DFT results

formula  symmetry  case  method  remark  result  expt.
PbSiGe2  Pmn21  V_Pb^{0} center, 32 atoms per supercell, pure elements as reference  SevenNet-l3i5 (machine-learned potential)  -  formation energy 0.77 eV  -
YCu  Pm-3m  (110) surface, 12.3 Å film  r2SCAN  -  work function 3.28 eV  -
ordered MoSe1.75S0.25  R3m  -  PBE0@PBE  -  calculated band gap 1.84 eV  -
MgZn2-type ZrRe2  -  V_Zr^{0} center, 36-atom supercell  r2SCAN  doubtful: the average over energy may be far from the value at the Fermi level itself, and can even change the other way  density of states within about 0.4 eV of the Fermi level 0.787 states/eV per atom  -
hexagonal GaP  -  (11-20) facet, 9.7-Å-thick slab  revPBE  -  ionization potential 5.43 eV  GaP (F-43m): ionisation energy 6.01 eV
vanadium platinum silicide VPtSi  F-43m  (110) facet, 10.2-Å-thick slab  PBEsol  doubtful  mean distance to the nearest neighbour 2.442 Å; distance between the film's outermost nuclei 8.220 Å; shortest distance between two atoms 2.359 Å  -
YScF6  Fm-3m  -  PET-MAD-S 1.6 (machine-learned potential)  -  shear modulus (Hill average) 34.71 GPa; Young's modulus (Hill average) 91.80 GPa; highest zone-centre vibration of the computed cell 618.1 cm⁻¹; Poisson's ratio (Hill average) 0.322  -
BiSbSeTe2  R3m  -  PBE+D3(BJ)  -  bulk modulus 41 GPa  -
InSn intermetallic  P63/mmc  (10-10) facet, 8.0-Å-thick slab  MACE-MPA-0 (machine-learned potential)  -  surface energy 0.28 J/m²  -
PtTe2  -  (10-10) film, about 10 Å thick, with S for the outermost Te  PBEsol  -  calculated band gap 0.00 eV  -
Hf4PdCd intermetallic  C2/m  (100) facet, 5.9-Å-thick slab  PBE  -  work function 3.83 eV  -
HgGeSb2  R3m  (11-20) facet, 6.7-Å-thick slab  PBEsol  doubtful  work function 4.58 eV  -
strontium calcium silicide SrCaSi  Pnma  (010) facet, 7.3-Å-thick slab  PBEsol  -  ionization potential 3.04 eV  -
tantalum sulfide TaS2  -  V_S^{0} center in a sheet, with +4% equibiaxial in-plane strain applied to a 36-atom cell  HSE06  doubtful: the k-mesh, or the interpolation on it, may be too coarse  calculated widest gap near the Fermi level 0.348 eV; calculated gap between filled and empty levels 0.348 eV; net spin moment of the cell 4 μB; largest spin moment on one atom 0.397 μB  -
zinc-blende GaAs  F-43m  -  PBE  doubtful: the k-mesh, or the interpolation on it, may be too coarse  longitudinal speed of sound in a polycrystal 4.439 km/s; transverse speed of sound in a polycrystal 2.658 km/s; elastic Debye temperature 303.8 K  longitudinal speed of sound 5.2 km/s (293 K), transverse speed of sound 3.35 km/s (300 K), Debye temperature 345 K (zincblende, 0 K, from elastic constants)
La4BiSb  I4mm  -  SevenNet-0 (machine-learned potential)  -  elastic constant C44 14.01 GPa; Poisson's ratio (Hill average) 0.371; longitudinal speed of sound in a polycrystal 3.142 km/s; transverse speed of sound in a polycrystal 1.421 km/s; elastic Debye temperature 147.7 K  -